Calculated properties

| formula | space group | case | method | remark | substitution energy [eV] |
|---|---|---|---|---|---|
| orthorhombic I3InSn | Cmcm | bromine replacing iodine (BrI) (site 2 of 2), 1 in 18 | PET-OMat-S (machine-learned potential) | - | -0.4 |
| La2MoO6 | I41/acd | V substituting for Mo, 1 in 4 | DFT (r2SCAN) | - | 0.8 |
| D019 Ti3In | P63/mmc | Pb substituting for In, 1 in 6 | PET-OMat-S (machine-learned potential) | - | 0.3 |
| thortveitite-type indium disilicate | - | manganese replacing indium (MnIn), 1 in 6 | r2SCAN+rVV10 | - | 0.1 |
| monoclinic IrTiZr | C2/m | hafnium replacing zirconium (HfZr), 1 in 12 | DFT (PBEsol) | doubtful: it relaxed to a cell whose proportions differ from the given one's by over 8% | 0.0 |
| rhombohedral Ag5In | R32 | gallium replacing indium (GaIn), 1 in 4 | DFT (PBEsol) | - | 0.1 |
| chalcopyrite ZnGeP2 | I-42d | Au substituting for Ge, 1 in 8 | PET-MAD-S 1.6 (machine-learned potential) | - | 1.8 |
| tetragonal As5BGa2In2 | I-4m2 | silicon replacing boron (SiB), 1 in 5 | PET-MAD-S 1.6 (machine-learned potential) | - | -1.4 |
| tetragonal NiC4N6 (nickel dicyanamide) | P4_2/mnm | gallium replacing nickel (GaNi), 1 in 4 | N12 | doubtful: it includes the strain energy of another functional's geometry | -1.8 |
| 2Ha-tantalum diselenide | - | oxygen replacing selenium (OSe), 1 in 16 | DFT (LDA) | doubtful: it includes the strain energy of another functional's geometry | -2.6 |
| cubic Si (silicon) | Ia-3 | sodium at a substitutional site (NaSi), 1 in 64 | MS-B86bl | doubtful: it includes the strain energy of another functional's geometry | 2.5 |
| rhombohedral C5N3Zr8 | R-3m | sulfur replacing carbon (SC) (site 2 of 3), 1 in 10 | r2SCAN+SOC | - | 0.0 |
| tetragonal Cu4MgZn3 | P4/mmm | gallium replacing zinc (GaZn) (site 3 of 3), 1 in 12 | DFT (PBEsol) | - | -0.1 |
| chalcopyrite silver indium selenide | I-42d | rhenium replacing silver (ReAg), 1 in 10 | r2SCAN+D3(BJ) | doubtful | 3.9 |
| tetragonal AgF6PdRb2 | I4/mmm | barium replacing rubidium (BaRb), 1 in 6 | hybrid DFT (HSE06) | doubtful: a missing or small moment may come from starting with too little spin, or none | -3.6 |
| tetragonal AlPd9Zr2 | P4/mmm | tantalum replacing zirconium (TaZr), 1 in 4 | DFT (PBEsol) | - | 1.2 |